DFT results

Task: estimate the r2SCAN result for Y3MgAg2 (P4/mmm).
Answer: shear modulus 25.0 GPa, Young's modulus 65.4 GPa, Poisson ratio 0.31, density 5.58 g/cm³, hydrostatic bulk modulus 55.6 GPa and universal anisotropy index 1.2

Q: What does r2SCAN give for Ti₄InC₂Se (No. 187)?
A: The bulk modulus is 150 GPa.

Q: What does r2SCAN+rVV10 give for Tl₂Mn₂SbSe₆ (No. 12)?
A: The electrons per atom (filled shells, Tl 6s) is 1.8, the band centre from the Fermi level (filled shells, Tl 6s) is -5.04 eV, the electrons per atom (filled shells, Tl 6p) is 1.1, the electrons per atom (filled shells, Mn 3d) is 5.3, the band centre from the Fermi level (filled shells, Mn 3d) is -3.42 eV and the electrons per atom (filled shells, Sb 5s) is 1.8.

Q: What does r2SCAN give for La₃Si₂ (No. 71)?
A: The interband ε2 (0.5 eV) is 56, the interband ε2 (0.75 eV) is 32, the interband ε2 (1 eV) is 28, the interband ε2 (1.25 eV) is 24, the interband ε2 (1.5 eV) is 25 and the interband ε2 (2 eV) is 17.

Task: estimate the r2SCAN result for Sc2Ti2O5S2 (I4/mmm).
Answer: electrons per atom (filled shells, S 3p) 4.8 and band centre from the valence band top (filled shells, S 3p) -2.12 eV

Task: estimate the r2SCAN result for YCoGe (P4/nmm).
Answer: largest spin moment within a sphere 1.40 μB

Q: What does r2SCAN give for Y4C2BiSb (P-6m2)?
A: The elastic constant (C11) is 141 GPa, the elastic constant (C12) is 56.0 GPa, the elastic constant (C13) is 57.9 GPa, the elastic constant (C33) is 159 GPa and the elastic constant (C44) is 45.4 GPa.

Q: What does r2SCAN with spin–orbit coupling give for K3Y3TiS8 (R-3m)?
A: The r2SCAN gap with the coupling is 1.51 eV.

Task: estimate the r2SCAN+rVV10 result for Yb3SbIBr2 (P4/mmm).
Answer: field gradient Vzz (Sb) -2.68 ×10²¹ V/m², field gradient's asymmetry (Sb) 0.00, quadrupole coupling size (Sb) 35.1 MHz, highest NQR line (Sb) 10.5 MHz, field gradient Vzz (I) -15.6 ×10²¹ V/m² and field gradient's asymmetry (I) 0.00

Task: estimate the r2SCAN result for Rh₆InGa₅ (No. 65).
Answer: electrons per atom (filled shells, Rh 4d) 8.4, band centre from the Fermi level (filled shells, Rh 4d) -3.17 eV, electrons per atom (filled shells, In 5s) 0.9, band centre from the Fermi level (filled shells, In 5s) -7.73 eV, electrons per atom (filled shells, In 5p) 2.0 and band centre from the Fermi level (filled shells, In 5p) -5.00 eV

Task: estimate the r2SCAN+rVV10 result for CsTbCdTe₃ (No. 63).
Answer: electron mass (along a) 0.23 m_e, electron mass (along c) 1.4 m_e and electron mass (along b) 2.5 m_e

Q: What does r2SCAN give for MgPt₅P (No. 123)?
A: The plasma frequency is 4.38 eV, the rms Fermi velocity is 5.31 ×10⁵ m/s, the resistivity times mean free path is 15.3 ×10⁻¹⁶ Ω m², the lowest plasma frequency is 4.27 eV, the highest plasma frequency is 4.44 eV and the resistivity times mean free path along best axis is 15.2 ×10⁻¹⁶ Ω m².